compound; space group; functional; density of states at the Fermi level [per eV per atom]
HfFeRhSn; F-43m; r2SCAN; 0.36